Calculated properties

Hf3Sn2S5Se5 (P3m1), neutral Se monovacancy (V_Se) (site 3 of 5), 45-atom cell, from the pure elements by r²SCAN+rVV10 => E_form 3.90 eV
Ti2MoCu (P4/mmm), Mg on the Ti site (Mg_Ti), 1 in 16 by WC => density of states N(E) averaged over approximately EF ± 0.4 eV 0.955 states/eV per atom
thortveitite-type In2Si2O7, Pt on the In site (Pt_In), 1 in 6 by r²SCAN+D3(BJ)-ATM => computed width of the largest electronic gap close to EF 1.484 eV, computed HOMO-LUMO energy gap ΔEHL 1.484 eV
BaAgSbSe3 (P2_1/m) by GGA-PBEsol => bulk modulus 40 GPa
ordered PdNiAs0.5P0.5 (P4mm) by GGA-PBEsol => average volume per atom 13.2 Å³ per atom
Au4Ag2Cd3 (C2/m) by GGA-PBEsol => formation energy per atom -0.10 eV/atom
Sc2TiPt9 (P4/mmm), neutral Sc monovacancy (V_Sc), 24-atom cell by GGA-PBEsol => density of states N(E) averaged over approximately EF ± 0.4 eV 0.672 states/eV per atom
CsNa2Bi (P-3m1), Se on the Bi site (Se_Bi), 1 in 8 by HSE => computed HOMO-LUMO energy gap ΔEHL 0.000 eV
Mg2TaN3, (100) film, about 10 Å thick ({11-20} on the underlying hexagonal axes), with Zn for the outermost Mg by LDA => computed Eg (direct) 2.636 eV
Ca3La2 (R-3m), neutral Ca monovacancy (V_Ca) (next to 9 Ca and 3 La), 35-atom cell, Ca-rich by GGA-PBEsol => E_form 1.17 eV
VSiO3, slab cut parallel to the (001) plane, about 10 Å thick (on the ordered crystal's own axes), with Se for the outermost O by GGA-PBEsol => density of states N(E) averaged over approximately EF ± 0.2 eV 0.332 states/eV per atom, spin polarization near EF 99.98 %, maximum site-projected spin moment 2.186 μ_B
CrCo5Al4(110) slab (P4/mmm), 4.0 Å film by GGA-PBEsol => surface energy γ 2.43 J m⁻²
AgCu8In3 (P3m1) by r²SCAN+D4 => density of states N(E) averaged over approximately EF ± 0.4 eV 0.297 states/eV per atom
La3Zn8In3 (C2/m), neutral La-on-In antisite (La_In) (8-fold site), 28-atom cell by r²SCAN+D3(BJ) => density of states N(E) averaged over approximately EF ± 0.4 eV 0.511 states/eV per atom
Sb6SSe3Te5 (Cm), sheet, 1 layer by HISS (remark: doubtful) => electron affinity χ 4.31 eV
HfAu2Al(10-10) slab (P6_3/mmc), 3.8 Å film by r²SCAN => density of states N(E) averaged over approximately EF ± 0.2 eV 1.071 states/eV per atom